According to PET-OMat-S (machine-learned potential), Ru5Ni2Si2Ge2 [P3m1, trigonal] (remark: without LO-TO splitting) has a highest Γ-point phonon frequency of 335 cm⁻¹.
At the r2SCAN meta-GGA level, zircon-type ytterbium orthoarsenate (ε_[001] = -1.5%, uniaxial) shows an average electron effective mass of 0.44 m0.
According to DFT (PBEsol), ordered BaMg2Zn0.5Cd0.5Ni [P4mm, tetragonal] (remark: doubtful) has an electronic density of states near the Fermi level (within about 0.4 eV) of 0.643 states/eV per atom.
According to HISS, CoPtAl2 [P2_1, monoclinic] has a net magnetization of 0.29 μ_B/atom.
According to PET-OMat-S (machine-learned potential), RuCu3Al3 [R3m, rhombohedral] (remark: without LO-TO splitting) has a highest Γ-point phonon frequency of 333 cm⁻¹.
According to DFT (PBEsol), MgHg2Zn3Se6 [Pmm2, orthorhombic] has a calculated band gap of 0.43 eV.
According to r2SCAN meta-GGA, ordered Mg0.5Zn0.5Na2SiSe4 [Amm2, orthorhombic] (pressure: 2 GPa) has a volume of 25.4 Å^3/atom.
At the DFT (PBEsol) level, ordered Hg0.5Zn0.5SnSb2 [Ama2, orthorhombic] shows a ΔE vs. I-4 order of 20.08 meV per atom.
At the HSE06+D3(BJ) level, Hf4Pd4BiSb3 [Fmm2, orthorhombic] shows a volume of 21.2 Å^3/atom.
At the WC level, CsCl-type TiRu (ε_[111] = -0.5%, uniaxial) shows an electronic density of states near the Fermi level (within about 0.2 eV) of 0.265 states/eV per atom, a Fermi velocity averaged over the Fermi surface of 6.702 10⁵ m/s, an energy difference ΔE with respect to the unstrained lattice of 0.253 meV per atom and a stress along the uniaxial loading direction (positive for tension) of -1.209 GPa.
At the HSE06 hybrid DFT level, Zn2Si2As3P [C2] (remark: doubtful: it includes the strain energy of another functional's geometry) shows a ΔHf of -0.31 eV/atom.
According to DFT-LDA, Hg2Zn5S5Se2 [R3m] (+0.8% biaxial strain in the (0001) plane) has a calculated Eg (direct) of 0.597 eV.